Computed values

We ran r2SCAN+rVV10 on a surface Al atom (bonded to 3 N, and to N of the adsorbate; 0.1 Å above the adsorbate-free surface's top heavy atom) beside the adsorbed product of the step SiMe3(NMe2) → SiMe3* + NMe2* on bare AlN(10-10) (coverage 1.08 per nm²) (remark: the product may have lower forms) and found that its minimum bond distance r_min(Al–N) is 1.89 angstrom, its max. Al-N bond distance is 1.97 angstrom and its aluminum–nitrogen bond distance to the adsorbate is 1.83 angstrom.